Calculated properties

Within RPBE//rev-vdW-DF2, the reaction Ru(CH2CHCHCH2)(PhEt)* → Ru(CH2CHCHCH)(PhEt)* + H* on Ru(0001) precovered with 3.8 NH per nm² (1.59 nm² cell, PhEt: ethylbenzene) is found to have an Ea,app (from the gas-phase reactant) of 1.18 eV.
the dissociation of adsorbed CH3CH(CH3)OH into adsorbed CH3CH(CH3)O and H on PF3-precovered Mo(110) (3.6 PF3 per nm²) (1.12 nm² cell) was studied in rev-vdW-DF2 (remark: this method missed its lab check on clean surfaces' barriers; any barrier to entering the layer is left out), where its Ea,app (from the gas-phase reactant) equals -0.95 eV.